Calculated properties

r2SCAN meta-GGA predicts that Al2GeS (I-42d, #122) (at 300 K) has an a-axis phonon thermal conductivity κph of 16 W/mK, a phonon thermal conductivity along b of 16 W/mK and a lattice thermal conductivity along [001] of 17 W/mK.
r2SCAN meta-GGA gives melilite-type La2Be2GeO7 (at 600 K) a phononic part of the thermal conductivity of 3.5 W/mK, a kL (no isotope scattering) of 3.6 W/mK, a polycrystalline lattice thermal conductivity (100 nm grain size) of 2.6 W/mK, a lattice contribution to the thermal diffusivity of 1.2 mm²/s, a volumetric specific heat at constant volume of 3.06 MJ/(m³ K) and an anharmonic phonon line width in % of frequency (heat-capacity-weighted average) of 4.5.